Simulation summary

## C at the (530)[001] Σ17 symmetric tilt GB in bcc Mo, 1 solute atom per 0.87 nm²
PBEsol results
remark: the same calculation in r2SCAN missed its lab check
ΔE_seg for the lowest-energy segregation site, bulk Mo interstitial reference (negative = attractive): -2.22 eV